| Formula | Symmetry | Case | Method | Remark | Result |
|---|---|---|---|---|---|
| (0001) Mn3Pt surface | P6_3/mmc | slab thickness = 5.9 Å | DFT (LDA) | doubtful | surface energy σ 3.3 J/m2 |
| ordered Mg0.75Cd0.25S | R3m | In incorporated on the Cd sublattice (InCd), 1-in-4 doping, with -1.5% equibiaxial strain parallel to (111) | DFT (PBEsol) | doubtful | total spin moment per cell 0.924 Bohr magnetons |
| La5Pb3 | P6_3/mcm | - | r²SCAN+D3(BJ) | - | density of electronic states g(E) within roughly 0.4 eV on either side of the Fermi level 0.874 states/eV per atom |
| Fe2Co3Cu3 | P4mm | neutral Fe vacancy (VFe) (next to 4 Co and 8 Cu), 32-atom supercell, referenced to the pure elements | PET-OMat-S (machine-learned potential) | - | E_f 1.3 eV |
| zirconium silicon sulfide (ZrSiS) | P4/nmm | (100)-oriented surface, slab thickness = 8.8 Å | PET-MAD-S 1.6 (machine-learned potential) | - | surface energy σ 1.8 J/m2 |
| (110) CsCl-type iron monoaluminide surface | - | slab thickness = 6.2 Å | MEAM (force field) | - | surface energy σ 1.7 J/m2 |
| bismuth oxysulfide (Bi2O2S) | I4/mmm | (101)-oriented surface, slab thickness = 3.6 Å | r²SCAN+D3(BJ) | - | electron affinity χ 3.2 eV |
| In2ScAlAs4 | P3m1 | - | DFT (LDA) | doubtful: it includes the strain energy of another functional's geometry | formation enthalpy -0.4 eV per atom |
| (11-20) wurtzite boron phosphide surface | P6_3mc | slab thickness = 14.4 Å | DFT (PBE) | - | ionization potential (IP) 5.2 eV |
| SnPb2GeSi8 | Cm | - | MACE-MPA-0 (machine-learned potential) | - | formation enthalpy 0.2 eV per atom |
| monoclinic gallium(II) telluride | C2/m | free-standing 2D crystal, layer count 2 | DFT (LDA) | - | electron affinity χ 3.8 eV |
| SnGeSi4 | Imm2 | - | DFT (LDA) | - | electron effective mass 0.28 m_e |